DFT-HSE06 run on AuCsSe [Cmcm] finished: calculated smallest direct gap = 2.88 eV
r2SCAN+rVV10 run on Cs2NiP [P-3m1] finished: magnetic moment per atom = 0.00 μ_B/atom
strained cells' levels (r2SCAN, without spin-orbit coupling) run on zinc-blende GaAs [F-43m], temperature: 300, bands: hse06, carriers: electrons, doping: 19 finished: electron DP constant = 9.0 eV
DFT-r2SCAN run on AgGeMg2 [Fm-3m] finished: E_f = -0.12 eV per atom
DFT-HSE06 run on F5H3Sr [P1] finished: calculated smallest direct gap = 9.55 eV
DFT-r2SCAN run on Se2TaTl [P-6m2] finished: average volume per atom = 25.1 Å³ per atom
DFT-HSE06 run on BaMo3S3 [P6_3/m] finished: calculated band gap = 0.00 eV
DFT-r2SCAN run on LiCdBS3 [P1] finished: mass density = 3.10 g/cm3, ΔE vs. competing phases = 42 meV atom⁻¹, cohesion energy = 3.79 eV per atom
DFT-HSE06 run on CsHf2Se3F3 [P-3] finished: calculated smallest direct gap = 2.23 eV
r2SCAN+rVV10, for one domain at 0 K run on Cl4ORbTa [Pmn2_1] finished: magnitude of d_33 along [001] = 31.2 pC/N
DFT-r2SCAN run on CoNbP2 [P-6m2] finished: E_f = -0.77 eV per atom
PBEsol, harmonic run on In4Sb3Te [P-43m] finished: lowest Γ-point optical phonon frequency (PBEsol, negative if imaginary) = 31 cm^-1, highest Γ-point phonon frequency without LO-TO splitting (PBEsol) = 166 cm^-1, minimum phonon wavenumber over wave vectors that double the unit cell (DFT-PBEsol, negative when imaginary) = 24 cm^-1, most negative phonon frequency (PBEsol, 0 if no imaginary modes) = 0 cm^-1, PBEsol highest phonon frequency ω_max = 168 cm^-1, average phonon frequency (PBEsol) = 102 cm^-1
r2SCAN+rVV10 with independent particles and HSE06's gap run on F3K3P4 [P2/m] finished: ion-clamped dielectric constant within the independent-particle approximation (IPA) = 6.46, polarization anisotropy of the absorption onset = 0.99 eV, maximum theoretical power conversion efficiency (PCE) of a solar absorber layer 500 nm thick = 26.6 %, α(589 nm) = 7.12 per μm
DFT-PBEsol run on BaPtSn [P-6m2] finished: average volume per atom = 28.6 Å³ per atom
r2SCAN+rVV10 run on Rb3InGaP3 [P-6], element: In finished: principal EFG component V_zz at In = 28.45 10²¹ V/m², asymmetry parameter of the electric field gradient at the indium site = 0.00, ¹¹⁵In quadrupole coupling constant = 531.07 MHz, highest ν_NQR of ¹¹⁵In = 88.51 MHz
r2SCAN+rVV10, averaged at 300 K run on NaSbSr [Pnma] finished: avg. m_h* = 0.67 m0